Calculated properties

Task: estimate the r2SCAN result for an O atom (bonded to 1 In and 2 Ga; 3.18 Å from the defect) at an O vacancy (charge 0; the missing O was bonded to 2 In and 1 Ga; nearest metals In at 1.5 Å, Ga at 1.7 Å, In at 2.5 Å, Zn at 3.2 Å and In at 3.5 Å) in a-InGaZnO4 at a low density of 5.53 g/cm³ (remark: such values missed their lab check; a learned potential made the glass).
Answer: electric quadrupole coupling constant C_Q of the O-17 nucleus 5.15 MHz and EFG tensor asymmetry 0.46